DFT results

When Fe substituting for Ni in IrCo2NiAl4 (P4/mmm) (1 in 4) is calculated with DFT-LDA, the density of states within about 0.4 eV of the Fermi level is 0.460 states/eV per atom and the largest spin moment on one atom is 0.002 μB.
When a neutral Nb-on-W antisite (next to 4 Nb and 4 W) in NbW4 (I4/mmm) (25-atom cell) is calculated with DFT (PBEsol), the density of states within about 0.4 eV of the Fermi level is 0.429 states/eV per atom.
We ran DFT-LDA on RuCuAl4 (P4/mmm) and found that its density of states within about 0.4 eV of the Fermi level is 0.384 states/eV per atom.
We ran DFT-LDA on a neutral Pt-on-Se antisite defect (Pt_Se) (site 2 of 4) in Pt5S2Se8 (#164) (45-atom supercell) and found that its density of states within about 0.4 eV of the Fermi level is 0.237 states/eV per atom.